Calculated properties

1. HgTeWO6 (#113): PBE heat of formation -1.34 eV/atom
2. Ta2Mo8Ge3Si3 (#5): r2SCAN heat of formation -0.27 eV/atom
3. ZrPtSiGe (#25): r2SCAN (remark: doubtful: it includes the strain energy of another functional's geometry) heat of formation -0.63 eV/atom
4. MgAgAs-type ScAuSn: r2SCAN (remark: doubtful: it includes the strain energy of another functional's geometry) heat of formation -0.87 eV/atom
5. Sn2SiGeO8 (#82): PBE heat of formation -1.76 eV/atom
6. HfS2 (#186), 2D sheet, 1L nanosheet: LDA heat of formation -1.67 eV/atom
7. WMoSe4 (C2/m), sheet, 1 layer: PET-OMAD-S (machine-learned potential) (remark: doubtful: it includes the strain energy of another functional's geometry) heat of formation -0.64 eV/atom
8. Cd2Hg6SSeTe6 (Pm): PBE heat of formation -0.22 eV/atom
9. MgHg4Te5 (#119): PBEsol heat of formation -0.27 eV/atom
10. LiBiO3 (#167): LDA (remark: doubtful: it includes the strain energy of another functional's geometry) heat of formation -1.52 eV/atom
11. GaAlNP (#156): PBE+D3 (remark: doubtful: it includes the strain energy of another functional's geometry) heat of formation -0.49 eV/atom
12. Sn2PtS2Se4 (#8): LDA (remark: doubtful: it includes the strain energy of another functional's geometry) heat of formation -0.42 eV/atom
13. Ti2AgCu (#99): PBEsol heat of formation -0.10 eV/atom
14. Ga2Al2Sb3As (#156): r2SCAN (remark: doubtful: it includes the strain energy of another functional's geometry) heat of formation -0.28 eV/atom
15. C54 TiGe2 (Fddd): r2SCAN heat of formation -0.40 eV/atom
16. Al3BN4 (#215): rev-vdW-DF2 heat of formation -1.34 eV/atom
17. Suzuki-type Na6MnCl8: PBEsol heat of formation -1.70 eV/atom
18. Co9Pd5 (P3m1): PBEsol heat of formation 0.09 eV/atom
19. YAlO3 (#167): LDA (remark: doubtful: it includes the strain energy of another functional's geometry) heat of formation -3.70 eV/atom [measured: YAlO3 (perovskite, Pnma): formation enthalpy = -1813.4 kJ/mol (298 K)]
20. InGa4Al3Sb8 (#6): PBEsol+D3(BJ) (remark: doubtful: it includes the strain energy of another functional's geometry) heat of formation -0.03 eV/atom
21. Ta3W2C5 (Immm): PBE heat of formation -0.31 eV/atom
22. Ti2SiGeO8 (#71): SevenNet-l3i5 (machine-learned potential) heat of formation -2.54 eV/atom
23. MgCd4O5 (#8): SevenNet-0 (machine-learned potential) heat of formation -1.35 eV/atom
24. Ti2ZrNbSi8 (#8): r2SCAN heat of formation -0.53 eV/atom
25. Ni2PClBr2 (Pmm2): PBE+D3(BJ) heat of formation -0.36 eV/atom
26. MgCdZn2SeS3 (#8): PBEsol heat of formation -0.87 eV/atom
27. TaSnS2Se2 (#6), 2D sheet, 1L nanosheet: r²SCAN+D3(BJ) heat of formation -0.67 eV/atom
28. MoTe4Br (#2): LDA (remark: doubtful: it includes the strain energy of another functional's geometry) heat of formation -0.28 eV/atom
29. TiTaNbC3 (#44): PBEsol heat of formation -0.79 eV/atom
30. YGaO3 (R-3c): r2SCAN (remark: doubtful: it includes the strain energy of another functional's geometry) heat of formation -2.98 eV/atom
31. SiGe3N4O2 (#1): LDA heat of formation -1.10 eV/atom
32. SbVC2 (#160): PBE (remark: doubtful: it includes the strain energy of another functional's geometry) heat of formation 0.73 eV/atom